First-principles data

BEEF-vdW on rev-vdW-DF2 geometries gives an ordered monolayer of the phosphonic acid C2H7O3P (R-PO(OH)2 → RPO3H* + ½ H2, R = ethyl) on bare Ta(110) (remark: this kind of calculation missed its lab check) a coverage Γ of lowest E per molecule (tested at 3.72, 4.35 and 5.21) of 4.35 molecules/nm².

r2SCAN ΔSCF on r2SCAN+rVV10 geometries gives a surface Al atom (bonded to 3 N, and to C of the adsorbate; 1.9 Å below the adsorbate-free surface's top heavy atom) beside intact adsorbed SiMe3(NMe2) on AlN(0001), with three F for every four top Al atoms (coverage 1.00 per nm²) (remark: its lab check passed, but had no case like this; the slab has an unscreened polarization field; the slab's own field lowers the top's lines by roughly 0.55 eV against the substrate's; its calibration, in a metal, may not carry over; a bond of the surface opens) an E$_{B}$(Al 2p3/2) (adsorbate-free surface E$_{vac}$ = 0, calibrated to one experimental line) of 80.35 eV.

DD-RSH-CAM + a hydrogenic model with r2SCAN's band mass gives N on the Te site (N$_\text{Te}$) in rhombohedral bismuth telluride (R-3m, rhombohedral) (on the 6c site with 3 Bi + 2 Te neighbours at a mean 3.36 Å) (remark: spin-orbit coupling matters here, and is left out; this method missed its lab check) an ε(0/1-) − E$_{v}$ of 0.00 eV and an E$_{c}$ − ε(0/1-) of 0.70 eV.

optB88-vdW on rev-vdW-DF2 geometries gives an ordered monolayer of the amine C10H6F17N (R-NH2 → RNH2*, R = 1H,1H,2H,2H-perfluorodecyl) on bare Cu(110) (3.72 molecules per nm², 2 per cell) (remark: not checked against measurements; noisy by about 0.05 eV) a surface work function prior to functionalisation of 4.76 eV.